First-principles data

- Al₅Ni₄ (P-1): PBEsol softest optical mode frequency at q = 0 (negative if unstable) 105.8 1/cm
- CuPtO₄ (I4₁md): PET-OMat-S (machine-learned potential) softest optical mode frequency at q = 0 (negative if unstable) -48.55 1/cm
- HfCdF₆ (P4/mmm): LDA softest optical mode frequency at q = 0 (negative if unstable) -118.8 1/cm
- lithium orthoantimonate (C2/m): PBEsol softest optical mode frequency at q = 0 (negative if unstable) 203.8 1/cm, average electronic part of the relative permittivity 3.589, isotropically averaged refractive index n(λ → ∞) 1.894
- Au₂SiSe₃ (Cc): PET-OMat-S+D3(BJ) (machine-learned potential) softest optical mode frequency at q = 0 (negative if unstable) 30.74 1/cm
- Ba4Pd2Au (R-3m): PET-OMAD-S (machine-learned potential) softest optical mode frequency at q = 0 (negative if unstable) 41.19 1/cm
- In₆Se₅S (P3m1): PET-OMAD-S+D3(BJ) (machine-learned potential) softest optical mode frequency at q = 0 (negative if unstable) 19.11 1/cm
- RhZrHf₄ (P4/mmm): PBEsol softest optical mode frequency at q = 0 (negative if unstable) 52.85 1/cm, R at 589 nm 54.72 %, refractive index n (λ = 589 nm) 3.216, absorption index k at 589 nm 3.261, refractive index n (λ = 193 nm) 1.326, absorption index k at 193 nm 2.340